Computed values

P<sub>2</sub>O<sub>5</sub> (phosphorus(V) oxide) (C2/c)
functional: r2SCAN
energy of formation: -2.06 eV per atom
expt.: P4O10 (hexagonal, R3c): formation enthalpy -3010 kJ/mol (298 K)

BaIr<sub>2</sub>In<sub>9</sub> intermetallic (P6/mmm)
functional: r2SCAN
energy of formation: -0.40 eV per atom

calcium arsenide CaAs<sub>2</sub> (P2<sub>1</sub>/m)
functional: r2SCAN+rVV10
energy of formation: -0.88 eV per atom

Co<sub>3</sub>Se<sub>4</sub> (tricobalt tetraselenide) (P-3m1)
functional: r2SCAN+rVV10
energy of formation: -0.27 eV per atom
expt.: Co0.75Se (alloy): formation enthalpy -54.5 kJ/mol (298.15 K, recalculated from high-temperature measurements)

Ag32Cu15Ga2O4(PO4)15 (P1)
functional: r2SCAN
energy of formation: -1.23 eV per atom

strontium vanadium oxide Sr<sub>3</sub>V<sub>5</sub>O<sub>12</sub> (Ia-3d)
functional: r2SCAN+U
energy of formation: -2.81 eV per atom

KHg<sub>4</sub>Ga<sub>5</sub>Se<sub>6</sub>S<sub>6</sub> (P1)
functional: r2SCAN
energy of formation: -0.65 eV per atom

AgPt2O6 (P42/mnm)
functional: r2SCAN
energy of formation: -0.33 eV per atom

vanadium molybdenum carbide VMoC<sub>2</sub> (R-3m)
functional: r2SCAN
energy of formation: -0.20 eV per atom

Tb<sub>2</sub>OSeF<sub>2</sub> (P6<sub>3</sub>/m)
functional: r2SCAN
energy of formation: -3.76 eV per atom

magnesium zirconium arsenide MgZrAs<sub>2</sub> (P-3m1)
functional: r2SCAN
energy of formation: -1.02 eV per atom

KTa<sub>11</sub>B<sub>4</sub>Bi<sub>2</sub> (Pmmm)
functional: r2SCAN
energy of formation: -0.39 eV per atom

RbCa<sub>23</sub>Zr<sub>3</sub>TaO<sub>32</sub> (Cm)
functional: r2SCAN0
energy of formation: -3.27 eV per atom

Bi2GeO5 (Cmc21)
functional: r2SCAN
energy of formation: -1.53 eV per atom

Ru3Ga (Pmma)
functional: LDA
energy of formation: -0.07 eV per atom

InGaSbAs (Pna2<sub>1</sub>)
functional: HSE06
energy of formation: -0.29 eV per atom

CaBiNiTaO<sub>6</sub> (Pc)
functional: HSE06
energy of formation: -2.27 eV per atom

Ti<sub>2</sub>Ta<sub>3</sub>Au<sub>2</sub> intermetallic (I4/mmm)
functional: r2SCAN
energy of formation: -0.26 eV per atom

ZnF2 (Fm-3m)
functional: r2SCAN
energy of formation: -2.46 eV per atom
expt.: ZnF2 (P42/mnm): formation enthalpy -764.4 kJ/mol (298 K, fluorine bomb calorimetry)

lithium tin oxide Li<sub>2</sub>Sn<sub>3</sub>O<sub>7</sub> (C2)
functional: r2SCAN+rVV10
energy of formation: -2.00 eV per atom

Hf<sub>2</sub>Ti<sub>9</sub>AsO<sub>24</sub> (P2)
functional: r2SCAN
energy of formation: -3.19 eV per atom

LiMgSbO<sub>4</sub> (I-4)
functional: r2SCAN
energy of formation: -2.17 eV per atom

La3ZnAlS7 (P63)
functional: r2SCAN+rVV10
energy of formation: -2.03 eV per atom

Bi16HgZr15O56 (P1)
functional: r2SCAN
energy of formation: -2.46 eV per atom